crystal & case & functional & remark & Mg 2p3/2 CLS relative to the substrate component [eV] \\
\hline
clean MgO(100) slab & surface Mg atom (bonded to 5 O, and to Br of the adsorbate; 0.1 Å above the adsorbate-free surface's top heavy atom) beside reacted HBr (split into Br (on Mg) and H (on O)), coverage 0.71 per nm² & PBEsol ΔSCF on r²SCAN+rVV10 geometries & its lab check passed, but had no case like this; other products may be lower & 0.68 \\